Computed values

| Crystal | Space group | Theory | Depth of absorption at 30.4 nm by TDDFT [nm] | Depth of absorption at 58.4 nm by TDDFT [nm] | Reflectance at 30.4 nm by TDDFT [%] | Reflectance at 58.4 nm by TDDFT [%] |
|---|---|---|---|---|---|---|
| Zr₂Re₄Os₃ | Immm, orthorhombic | DFT-LDA | 18.5 | 5.3 | 0.89 | 37.1 |